With LDA, we obtain for In$_{2}$HfZrSi$_{2}$ [P$\bar{3}$m1] (at 8 GPa) a computed band gap of 0.00 eV. With PBEsol+D3(BJ), we obtain for cinnabar (mercury(II) sulfide) [P3$_{2}$21] ((10$\bar{1}$0) plane strained biaxially by -2.25%, remaining dimensions unchanged) a computed band gap of 0.00 eV. Experimentally, unstrained HgS (α (cinnabar), P3121) has a band gap of 2.03 eV (298 K, direct).